Computed values

crystal & symmetry & method & lowest zone-center optical phonon frequency (negative if imaginary) [cm⁻¹] \\
\hline
intermetallic VCr7 & I4/mmm, No. 139 & DFT (PBEsol) & 191.8 \\